## ZnCdGeSiO$_6$ (space group R3)
PBE+D3(BJ) results
remark: doubtful
orientationally averaged effective hole mass (harmonic average): 2.425 m_e

## AlPO$_4$ (space group I$\bar{4}$)
PBEsol results
orientationally averaged effective hole mass (harmonic average): 3.760 m_e

## BaSrZrSnO6 (space group I-4)
LDA results
remark: doubtful
orientationally averaged effective hole mass (harmonic average): 1.859 m_e

## orthorhombic Sb$_2$Se$_3$, 2D sheet, 1 layer thick
TPSS results
remark: doubtful
orientationally averaged effective hole mass (harmonic average): 0.606 m_e